DFT results

Within r2SCAN with HSE06 band edges, VRh3 on GaN(0001) (remark: this method failed its lab check) is found to have an electron injection barrier of 1.51 eV and a hole injection barrier of 1.64 eV.

Within r2SCAN with HSE06 band edges, Nb5Si3 on Si(001), with segregated Ti (remark: this method failed its lab check) is found to have an electron injection barrier of 0.39 eV and a hole injection barrier of 0.73 eV.

a fcc Al(111) contact to tetragonal Ba2HfS4(001) was studied in r2SCAN+rVV10 with HSE06 band edges (remark: this method failed a lab check: a barrier's change between two metals on one substrate), where its electron injection barrier equals -0.51 eV and its hole injection barrier equals 2.13 eV.

Within r2SCAN with HSE06 band edges, YGa/AlGaN2(0001) (remark: this method failed its lab check) is found to have an electron injection barrier of 0.97 eV and a hole injection barrier of 3.21 eV.

Within r2SCAN+rVV10 with HSE06 band edges, a WC-type ZrTe(10-10) contact to delafossite CuCrO2(1-102) (remark: this method failed a lab check: a barrier's change between two metals on one substrate) is found to have an electron injection barrier of 2.03 eV and a hole injection barrier of 1.23 eV.

Within r2SCAN with HSE06 band edges, V3Pt/GaN(10-10) (remark: this method failed its lab check) is found to have an electron injection barrier of 0.79 eV and a hole injection barrier of 2.36 eV.

Within r2SCAN with HSE06 band edges, VNi3 on BeTe(001) (remark: this method failed its lab check) is found to have an electron injection barrier of 2.32 eV and a hole injection barrier of 0.09 eV.

Co(0001) on top of Hf-terminated SrHfO3(010) was studied in r2SCAN+rVV10 with HSE06 band edges, where its electron injection barrier equals 2.56 eV.

a CsCl-type NdCd(110) contact to tetragonal MgSiAs2(100) was studied in r2SCAN+rVV10 with HSE06 band edges (remark: this method failed a lab check: a barrier's change between two metals on one substrate; 4f levels left out), where its electron injection barrier equals 0.58 eV and its hole injection barrier equals 1.17 eV.

Ge substituting for Si at the TiSi(111)/Si(001) interface (1.12×10¹⁴ per cm²) was studied in r²SCAN (remark: an idealized interface; this method failed its lab check), where its Schottky barrier height for electrons equals 0.37 eV and its barrier height for hole injection from the contact equals 0.41 eV.

Within r2SCAN+rVV10 with HSE06 band edges, a kagome CoSn(0001) contact to cubic ZrO2(111) (remark: this method failed a lab check: a barrier's change between two metals on one substrate) is found to have an electron injection barrier of 1.58 eV and a hole injection barrier of 3.41 eV.

a-SiO1.22N0.52 on top of InGaAs2 was studied in r2SCAN with hybrid band edges (remark: a learned potential made the glass; this method failed its lab check), where its electron injection barrier equals 3.582 eV and its hole injection barrier equals 2.473 eV.

a cubic CoSi2(111) contact to rhombohedral ZnTiO3(0001) was studied in r2SCAN+rVV10 with HSE06 band edges (remark: this method failed a lab check: a barrier's change between two metals on one substrate), where its electron injection barrier equals 0.94 eV and its hole injection barrier equals 3.82 eV.

Ru2Si on InGaP2(110) was studied in r2SCAN with HSE06 band edges (remark: this method failed a lab check: a barrier's change between two contacts on one III–V crystal; this method failed a lab check: a barrier's change between two nitrides or other such compounds on Si or Ge), where its electron injection barrier equals 0.55 eV and its hole injection barrier equals 1.18 eV.

Within r2SCAN with HSE06 band edges, CaAg on GaN(0001) (remark: this method failed its lab check) is found to have an electron injection barrier of 0.98 eV and a hole injection barrier of 2.18 eV.

Within r2SCAN+rVV10 with HSE06 band edges, La(111) on top of ZnWO4(010) is found to have an electron injection barrier of 0.15 eV.

Within r2SCAN+rVV10 with HSE06 band edges, P63/mcm Ti5Si3(10-10) on Pbca HfO2(010) (remark: this method failed a lab check: a barrier's change between two metals on one substrate) is found to have an electron injection barrier of 0.94 eV and a hole injection barrier of 5.07 eV.

ScSn2/β-Ga2O3(001) was studied in r2SCAN with HSE06 band edges (remark: this method failed its lab check), where its electron injection barrier equals -0.11 eV and its hole injection barrier equals 4.30 eV.

ScCu2Ga/AlGaAs2(001) was studied in r2SCAN with HSE06 band edges (remark: this method failed its lab check), where its electron injection barrier equals 0.60 eV and its hole injection barrier equals 1.14 eV.

Within r2SCAN with HSE06 band edges, HfRh/ZnO(0001) (remark: this method failed its lab check) is found to have an electron injection barrier of -0.97 eV and a hole injection barrier of 3.47 eV.

In/GaN(0001) was studied in r2SCAN with HSE06 band edges (remark: this method failed its lab check), where its electron injection barrier equals 1.01 eV and its hole injection barrier equals 2.14 eV.

Within r2SCAN+rVV10 with HSE06 band edges, a fcc Rh(110) contact to cubic BeS(110) (remark: this method failed a lab check: a barrier's change between two metals on one substrate) is found to have an electron injection barrier of 1.90 eV and a hole injection barrier of 2.18 eV.

Within r2SCAN+rVV10 with HSE06 band edges, a fcc Cu(100) contact to cubic CaTe(100) (remark: this method failed a lab check: a barrier's change between two metals on one substrate) is found to have an electron injection barrier of 0.59 eV and a hole injection barrier of 1.43 eV.

Within r2SCAN+rVV10 with HSE06 band edges, a tetragonal MoSi2(001) contact to tetragonal Cu2CdSiTe4(001) (remark: this method failed a lab check: a barrier's change between two metals on one substrate) is found to have an electron injection barrier of 0.34 eV and a hole injection barrier of 0.80 eV.